Computed values

The (110) surface of BaYIn2 (P4/mmm) (13.8 Å film) was studied in HSE06 (remark: doubtful: it includes the strain energy of another functional's geometry), where its surface energy equals 0.7 J/m2.
Within SOGGA, the (110) surface of Ga (Cmcm) (7.9 Å film) (remark: doubtful: it includes the strain energy of another functional's geometry) is found to have a surface energy of 0.6 J/m2. In experiments on Ga (Cmce), the mean surface energy is 0.77 J/m² (293 K).
the Al1 Ga2 P3 (010) surface (No. 9) (film 17.3 angstroms in thickness) was studied in vdW-DF-cx (remark: doubtful: it includes the strain energy of another functional's geometry), where its surface energy equals 1.1 J/m2.
Within r²SCAN, the (110) surface of YGe3 (Cmcm) (3.9 Å film) is found to have a surface energy of 1.0 J/m2.